Calculated properties

| Compound | Symmetry | Functional | Remark | Energy of mixing ΔE_mix (reference states: AuAg₂In₂ and AuAg₂Sn₂, both in space group I4mm) [meV per atom] |
|---|---|---|---|---|
| Ag₄Au₂In₃Sn | Amm2 | LDA | doubtful: it includes the strain energy of another functional's geometry | 10.10 |